DFT results

ordered Sc₀.₅Ga₀.₅N [R3̄m, no. 166] (-2% uniaxial strain along [0001]) was studied in WC, where its energy relative to the unstrained cell equals 4.997 meV/atom and its uniaxial stress, positive in tension equals -7.629 GPa.
Within PET-OMat-S (machine-learned potential), SnSi3 [Pmmn] (-4.5% uniaxial strain along [010]) is found to have an energy relative to the unstrained cell of 19.31 meV/atom and a uniaxial stress, positive in tension of -5.804 GPa.
cubic diamond (C) (+1.2% uniaxial strain along [111]) was studied in MS0, where its energy relative to the unstrained cell equals 2.975 meV/atom and its uniaxial stress, positive in tension equals 14.71 GPa.
Within SevenNet-0 (machine-learned potential), wurtzite BeO (+3.6% uniaxial strain along [1-100], other dimensions held) is found to have an energy relative to the unstrained cell of 10.58 meV/atom and a uniaxial stress, positive in tension of 13.06 GPa.